Calculations on an In atom (bonded to 6 O; 3.89 Å from the defect) at an O vacancy holding one H (charge -1; as H on metal; the missing O was bonded to 2 In and 2 Zn; nearest metals Zn at 1.8 Å, In at 1.8 Å, Zn at 2.3 Å, In at 2.3 Å and Zn at 3.3 Å) in amorphous In-Zn mixed oxide with a molar In-to-Zn ratio of 2:1 with HSE06 on r²SCAN geometries (remark: such values missed their lab check, which had only other elements; a learned potential made the glass; the structure isn't a minimum in HSE06; it may ionize in a larger cell; metals trap two of the electrons, and in HSE06 such forms are almost never as stable as charge +1) yield a quadrupole coupling C_Q of ¹¹⁵In of -165 MHz.